Calculated properties

| formula | case | functional | remark | result |
|---|---|---|---|---|
| InGaZnO4 (amorphous, quench rate = 270 K/ps) | In atom (bonded to 5 O; to 6 O without the defect; 2.70 Å from the defect) at interstitial H (charge +1; as a hydroxyl; nearest metals Zn at 2.4 Å, Zn at 2.5 Å, Zn at 2.6 Å, Ga at 2.6 Å and In at 2.6 Å) | HSE06 on r²SCAN geometries | such values missed their lab check, which had only other elements; a learned potential made the glass | nuclear quadrupole interaction constant C_Q(¹¹⁵In) -218 MHz |
| a-In–Ga–Zn–O with cation ratio In:Ga:Zn = 3:1:1 | In atom (bonded to 6 O at 2.04 to 2.40 Å), defect-free, melt-quenched sample 3 | r²SCAN | such values missed their lab check, which had only other elements; a learned potential made the glass | nuclear quadrupole interaction constant C_Q(¹¹⁵In) 287 MHz; η_Q 0.47 |